compound  space group  system  theory  remark  result
amorphous InGaZnO4 of low density (5.53 g/cm³)  -  In atom (bonded to 5 O; to 6 O without the defect; 2.43 Å from the defect) at an O vacancy holding two H (charge 0; as two H on metals; the missing O was bonded to 3 In and 1 Ga; nearest metals Ga at 1.9 Å, In at 2.3 Å, In at 2.4 Å, In at 2.8 Å and Zn at 3.3 Å)  r²SCAN  such values missed their lab check, which had only other elements; a learned potential made the glass; includes a lasting rearrangement of the glass  ¹¹⁵In NQCC (C_Q) -263 MHz; electric field gradient asymmetry parameter 0.48
gallium(III) nitride  -  silicon on the nitrogen site, neutral defect, S = 1/2, concentration 1 × 10²⁰ cm⁻³, directionally averaged  HSE06 (partly with r2SCAN force constants) + T-matrix and Boltzmann transport  the same calculation in r2SCAN missed its lab check; leaves out scattering by the defect's spin or reorientation; the change in the bonds probably reaches beyond the atoms calculated; from a small supercell, whose images affect the defect strongly  300 K lattice thermal conductivity with phonon MFPs boundary-limited to 20 nm 14.7 W/mK; 300 K lattice thermal conductivity with phonon MFPs boundary-limited to 100 nm 28.4 W/mK; 300 K lattice thermal conductivity with phonon MFPs boundary-limited to 1000 nm 45.2 W/mK
orthorhombic antipolar HfO<sub>2</sub> (space group No. 61, Pbca) containing aluminum on 6.25% and tantalum on 6.25% of its cation sites  -  epitaxially strained to the (001) plane of the polar phase at +2% biaxial strain, in its own lowest-energy orientation, single Hf<sub>28</sub>Al<sub>2</sub>Ta<sub>2</sub>O<sub>64</sub> SQS  LDA  not checked against measurements  calculated energy band gap (counting any defect levels) 3.60 eV
the reactant complex of the gas-phase oxidative addition MoCl4 + SiHCl3 → MoH(SiCl3)Cl4  -  triplet  ωB97M-V//ωB97X-D3(BJ)  not checked against measurements  H − H(separated reactants) at 298 K -13.1 kJ mol⁻¹
gaseous SiMeCl  -  name: chloro(methyl)silicon  binary-encounter-Bethe (BEB) theory on G0W0 levels//ωB97X-D3(BJ)  this method missed its lab check  peak electron-impact TICS 10.4 Å²
NH<sub>2</sub>/NH-terminated β-Si<sub>3</sub>N<sub>4</sub>(0001) (6.0 and 6.0 nm⁻², respectively)  -  reaction N-H* + N-InMe2* → (N)2InMe* + CH4 (later ligand exchange; following N-H* + InMe3 → N-InMe2* + CH4; the grafted In is bonded to one N and two NH2 of the surface), simulation box cross-sectional area: 1.50 nm2  r2SCAN+rVV10  charges from the smooth valence density  AIM charge of the reacting N atom in the transition structure -1.69 e; AIM charge of the reacting H atom in the transition structure 0.37 e; AIM charge of the reacting In atom in the transition structure 1.53 e; AIM charge of the reacting C atom in the transition structure -0.33 e
2-atom Cu cluster on Si(100)-(2×1):Cl with one Cl on each dimer atom  -  lowest-energy structure found, unreacted with the surface  r2SCAN+rVV10  this method missed its lab check; an atom lies within the surface; includes the cost of raising sunken adatoms to the surface; rests on an intact structure that is metastable against reacting with the surface  −E<sub>form</sub> per atom of the adsorbed cluster, relative to isolated adatoms (positive = stable) 0.26 eV; E_(N−1) + E<sub>1</sub> − E<sub>N</sub> (adsorbed clusters and isolated adatom) 0.52 eV
Ta<sub>4</sub>N<sub>5</sub>  I4/m, #87  boron trapped by the nitrogen vacancy, energetically most favorable N site, B adjacent to 5 Ta  r²SCAN  -  minimum B-Ta distance 2.11 Å; off-center displacement of B from the vacancy at the nearest ideal N site 0.17 Å